First-principles data

Crystal, System, Theory, Remark, Result
NH2NH(ads) → NH2N(ads) + H(ads) on the Mo(111) surface, -, harmonic transition-state theory on RPBE//rev-vdW-DF2, -, "200 °C forward rate constant, log10(k/s⁻¹) 1.6; 300 °C forward rate constant, log10(k/s⁻¹) 3.6; 400 °C forward rate constant, log10(k/s⁻¹) 5.0; log10 of the reverse rate constant in s⁻¹ at 300 °C, per site at unit coverages 1.2"
the reaction Ru(dmpd)2* + O* → Ru(CH3C(CH2)CHC(CH2)CH2)(dmpd)* + OH* on Ru(10-15), "dmpd: 2,4-dimethylpentadienyl", harmonic transition-state theory on r²SCAN+rVV10//rev-vdW-DF2, the same calculation in rev-vdW-DF2 missed its lab check on barriers; a much lower path may exist, "log10 of the forward reaction rate per site in s⁻¹ at unit coverages and 200 °C -9.6; log10 of the forward reaction rate per site in s⁻¹ at unit coverages and 300 °C -5.7; log10 of the forward reaction rate per site in s⁻¹ at unit coverages and 400 °C -2.9; log10 of the reverse rate constant in s⁻¹ at 300 °C, per site at unit coverages -16.8"